First-principles data

Calculations on interstitial Ir in N₃Ta₄ [I4/mmm] (vacancy-ordered B1 superstructure) with DFT (r2SCAN) (remark: not checked against measurements; the ideal crystal is unstable in this method) yield a heat of solution of Ir from bulk iridium of 5.28 eV. With PBEsol on r2SCAN geometries, we obtain for W on Rh's site in RhSi [Pnma] (rich limits set by the pure elements or spontaneous vacancies, ignoring other compounds) (remark: not checked against measurements) a W impurity formation energy in the Rh-rich limit, referenced to bulk W of 2.44 eV and a W impurity formation energy in the Si-rich limit, referenced to bulk W of 0.67 eV. With optB86b-vdW on r2SCAN geometries, we obtain for a Re substitutional on Ti in B₂Ti [P6/mmm] (remark: not checked against measurements; may not be converged with the cell's size) a dissolution energy of Re with elemental bulk Re and Ti as reference states of 3.17 eV. With RPBE on r2SCAN geometries, we obtain for a Re substitutional on Si in Si₂Ti [Cmcm] (lowest-energy inequivalent site, rich limits bounded by the elemental phases or spontaneous vacancy formation, competing compounds not considered) (remark: not checked against measurements) a Re impurity formation energy in the Ti-rich limit, referenced to bulk Re of 0.49 eV and a Re impurity formation energy in the Si-rich limit, referenced to bulk Re of 1.18 eV. With r2SCAN+rVV10 on r2SCAN geometries, we obtain for an extra Sb atom in phosphosilicate glass with one P to eight Si (charge state +3, E_F at midgap, averaged over the lowest-energy site of each cell) (remark: not checked against measurements; the glass is a bond-switching model) an incorporation energy with respect to bulk Sb of 5.82 eV and a solution energy with a gas-phase Sb atom as reference of 3.03 eV. With optB86b-vdW on r2SCAN geometries, we obtain for a Co substitutional on Mo in Mo₃Si [Pm3̄n] (remark: not checked against measurements) a dissolution energy of Co with elemental bulk Co and Mo as reference states of 1.08 eV. With PBEsol on r2SCAN geometries, we obtain for interstitial Fe in NW [Pm3̄m] (remark: not checked against measurements) a heat of solution of Fe from bulk iron of 0.38 eV. Calculations on V on Ti's site in TiAl3 [I4/mmm] with DFT (r2SCAN) (remark: not checked against measurements) yield a dissolution energy of V with elemental bulk V and Ti as reference states of 0.48 eV.